DFT results

hafnium replacing one silicon atom in the outermost layer of the (0001) surface of Ti5Si3 terminated by silicon and titanium by rev-vdW-DF2 → height of Hf above the clean surface's top atoms 0.43 Å, displacement of Hf from the lattice site 0.46 Å, distance from Hf to the nearest Ti 2.72 Å, distance from Hf to the nearest Si 3.28 Å, Bader charge of Hf -0.38 e, largest displacement of a host atom 0.16 Å